Calculated properties

ZnCdNi₄O₈ (F-43m, cubic) was studied in MACE-MPA-0 (machine-learned potential) (remark: doubtful: the cell and its end members may not have kept one structure), where its enthalpy of mixing ΔH_mix from the Fd-3m end members ZnNi₂O₄ and CdNi₂O₄ equals 11.91 meV/atom.